* VRuCuZn (F-43m, #216): HSEsol N(E) within ~0.2 eV of EF 0.345 states/eV per atom, DOS spin polarization near EF 18.13 %, max. atomic spin moment ms 1.708 μB